At the SCAN+rVV10 level, the (11-20) FeCoPt surface [#187] (10.2 Å thick film) shows a near-Fermi-level density of states (DOS, window half-width ≈ 0.2 eV) of 0.645 states/eV per atom, a spin polarisation of the electronic states near the Fermi level of -58.19 % and a largest local spin magnetic moment μ_spin of 3.182 μB. At the r2SCAN+rVV10 level, LaNi₂Zn₅ [#71] shows a volume per atom of 16.0 Å³ per atom. At the r²SCAN level, the (100) Mn₂B surface [#140] (5.0 Å thick film) (remark: doubtful) shows a vacuum work function of 3.47 eV. According to GGA-PBEsol, Bi replacing Ti in A15 Ti₃Ir (site fraction 1/24) has a substitution energy E_sub of 0.94 eV.